First-principles data

At the r2SCAN+rVV10 level, PtCd15Hg8Se16S8 (space group P1) (without spin polarization) shows a mean atomic volume of 26.9 Å³ per atom.
At the the study of adsorption in BEEF-vdW (on RPBE's structures) level, the (101) facet of RuMg3Y (space group Pnma) (slab: large) shows a BEEF-vdW ensemble standard deviation of the OH adsorption energy of 0.32 eV.
According to r2SCAN meta-GGA, CdRu47Co16 (space group Cm) has a net magnetization of 0.00 Bohr magnetons per atom.
At the r2SCAN meta-GGA level, the (10-10) facet of ReB2-type manganese diboride shows an E_vac − EF of 4.13 eV. Experimentally, MnB2 (P6/mmm) has a work function of 4.14 eV (thermionic emission).
At the r2SCAN meta-GGA level, the (210) surface of Rh2ZnSi (space group Fm-3m) shows an E_vac − EF of 4.58 eV.
According to r2SCAN meta-GGA, Ti6Ni16Ge7 (space group Fm-3m) has a mass density of 8.01 g/cm3, an energy above the convex hull of competing phases of 30 meV/atom, a cohesive energy of 4.97 eV/atom and a total DOS at the Fermi energy of 0.59 per eV per atom.
According to evGW0 from r2SCAN, In2AlAsSe3 (space group Cm) has a lowest direct quasiparticle bandgap at the evGW₀ level of 1.82 eV.
At the G0W0 with the Bethe-Salpeter equation (from r2SCAN) level, Ba3Si6O9N4 (space group P3) shows a lowest direct exciton energy (G0W0+BSE) of 6.46 eV and a theoretical binding energy of the exciton associated with the optical gap of 0.93 eV.